the TlO₃Cl (112̄0) surface (R3m, no. 160) (8.9 Å slab) was studied in LDA, where its calculated Eg equals 3.86 eV. Li₈O₂Br₃Cl (Amm2, no. 38) was studied in HSE06, where its calculated Eg equals 6.12 eV. Within M11, AlGa₃P₂Sb₂ (Pm, no. 6) is found to have a calculated Eg of 4.59 eV. Within HSEsol, In₂SrP₂ (R3̄m, no. 166) is found to have a calculated Eg of 0.75 eV. Within GGA-PBEsol, a film, in (112̄0) orientation, of Cu₃Sr (thickness ≈ 10 Å) is found to have a calculated Eg of 0.00 eV. The (11-20) surface of Au2SbTe (R-3m) (8.1 Å film) was studied in HSE06, where its calculated Eg equals 0.00 eV. Within rMS-RPBEl, CoFeMn₃Ge₃ (P6₃22, no. 182) is found to have a calculated Eg of 0.00 eV. Within r2SCAN+D3(BJ), Bi₄SeS₂Te₃ (Pm, no. 6) is found to have a calculated Eg of 0.55 eV. Within PBEsol+DMFT, the orthorhombic NbCaO₃ (100) surface (8.5 Å slab) is found to have a calculated Eg of 0.00 eV. The (110) surface of Ti2MoFe (P4/mmm) (6.4 Å film) was studied in r²SCAN (remark: doubtful), where its calculated Eg equals 0.00 eV. Within HSE06, the (100) surface of W5Mo7 (C2/m) (6.7 Å film) is found to have a calculated Eg of 0.00 eV. Within r²SCAN, PtV₅C₂ (Immm, no. 71) is found to have a calculated Eg of 0.00 eV.